First-principles data

[PBEsol on HSE06 geometries] beta-Ga2O3 [C2/m], Ca on Ga's site next to Cl on O's site, charge +2, spin 1, on the Ga site with 4 O at a mean 1.84 Å and the O site with 3 Ga at a mean 1.91 Å, about C1 symmetry, nucleus: O with 2 Ga at 1.89 to 2.00 Å and 1 Ca at 2.18 Å, with the most spin: isotropic ¹⁷O hyperfine coupling a = -12.6 MHz, axial ¹⁷O hyperfine coupling b (A∥ = a + 2b) = -42.0 MHz, quadrupole coupling eQVzz/h of ¹⁷O = -7.15 MHz, net spin on the atom (in its Voronoi cell) = 0.564 electrons